Computed values

Formula, Symmetry, experiment, Functional, Result
diantimony trisulfide, "Pna21, orthorhombic", Sb2S3 (Pnma): band gap = 1.7 eV (0 K), hybrid DFT (HSE06), calculated band gap 2.01 eV
LuCmO3, "Pnma, orthorhombic", -, DFT (r2SCAN), calculated band gap 3.99 eV
CsAu4Sb2, "R-3m, rhombohedral", -, r2SCAN+rVV10, formation energy -0.18 eV per atom
cotunnite-type barium dihydride, -, "density = 4.16 g/cm³ (orthorhombic, 298 K)", DFT (PBE), density 4.16 g/cm³; energy above competing phases -510 meV/atom; cohesive energy 2.65 eV/atom
Sc3Ni2GaAl3, "P-6, hexagonal", -, DFT (r2SCAN), density 4.55 g/cm³; cohesive energy 4.58 eV/atom; states at Fermi level 0.33 per eV per atom
KIrSe2, "P63/mmc, hexagonal", -, DFT (PBE), volume 23.5 Å³ per atom
LuB3O6, "R3, rhombohedral", -, DFT (PBE), formation energy -2.59 eV per atom
TlCuCdS2, I-4m2, -, DFT (r2SCAN), density 6.60 g/cm³; cohesive energy 3.01 eV/atom